Crystal  System  Theory  Remark  Potential energy relative to the slab at rest and the projectile at infinity [eV]
clean m-HfO₂(1̄11)  one impact of a neutral 25 eV He atom, incident along the normal, aimed at a point 0.1 Å from the highest Hf atom, on a line that passes 1.69 Å from O at the top and 0.10 Å from Hf 0.9 Å below the top, slab at 0 K, at the moment of the greatest force on the projectile  r2SCAN+rVV10 on r2SCAN geometries  not checked against measurements; one trajectory, not a mean  24.43